Compound; Space group; Case; observed; Theory; Remark; Result
MoPbF6; R-3m; -; -; SevenNet-0 (machine-learned potential); without LO-TO splitting; highest zone-center phonon frequency 566 cm-1
PtMn2; P-3m1; P = 20 GPa; -; DFT (PBEsol); -; net magnetic moment 1.91 μB/atom
Cd6S2SeTe3; Cm; -1% isotropic strain within the (001) plane; -; MS2; -; "hole mass (harmonic mean over directions) 0.218 m_e; energy relative to the unstrained cell 1.399 meV/atom; mean in-plane stress, positive in tension -0.558 GPa"
Ti3VSiC2; Cmcm; on the lattice of HfTi3SiC2; -; HSE06 hybrid DFT; -; theoretical band gap 0.00 eV
rock-salt gallium nitride; -; -0.75% isotropic strain within the (110) plane; unstrained GaN (wurtzite, P63mc): band gap = 3.4 eV (at Γ); HSE06 hybrid DFT; -; "theoretical smallest direct gap 4.299 eV; energy relative to the unstrained cell 1.914 meV/atom; mean in-plane stress, positive in tension -4.486 GPa"
Ag2Mn3Ir; Pm; -; -; GAM; -; theoretical band gap 0.00 eV
ordered Hf0.75Zr0.25O2; P-4m2; -1% isotropic strain within the (110) plane; -; HSE06@PBE; -; theoretical smallest direct gap 6.392 eV
TcBa2O4; I4/mmm; -; -; r2SCAN meta-GGA; -; volume 15.2 Å³/atom
NiIr2; P-3m1; under biaxial strain of +1.5% in the (11-20) plane, other dimensions fixed; -; HSE06 hybrid DFT; -; "density of states within about 0.2 eV of the Fermi level 0.739 states/eV per atom; mean Fermi velocity 6.095 10⁵ m/s; energy relative to the unstrained cell 14.04 meV/atom; mean in-plane stress, positive in tension 11.03 GPa"
AlMn2Ti; P4/mmm; -; -; RPA@PBEsol; doubtful: it includes the strain energy of another functional's geometry; formation energy -0.29 eV/atom
ordered Tl2Cd0.5Hg0.5Te2; P2/m; -; -; r2SCAN meta-GGA; doubtful: it relaxed to a cell whose proportions differ from the given one's by over 8%; "lowest optical phonon at the zone centre (negative if imaginary) -25.60 cm⁻¹; onset of strong absorption (10 per μm) 1.844 eV; reflectance at 589 nm 40.88 %; refractive index at 589 nm 4.296; extinction coefficient at 589 nm 1.010; refractive index at 193 nm 0.997"
dicalcium nitride; R-3m; -; -; HSE06+D3(BJ); without LO-TO splitting; highest zone-center phonon frequency 434 cm-1
SrNiF4; Cmcm; on the lattice of SrHgF4; -; SOGGA; -; net magnetic moment 0.33 μB/atom
K4Cd4As2BiSb; I4mm; -; -; DFT (PBEsol); without LO-TO splitting; highest zone-center phonon frequency 158 cm-1
FeLa2LiO6; R-3; under uniaxial strain of -1.5% in the [0001] direction; -; r2SCAN meta-GGA; not the ground state; volume 11.1 Å³/atom
Hf4MoN4; I4/m; -; -; PET-MAD-S 1.6 (machine-learned potential); -; bulk modulus 233 GPa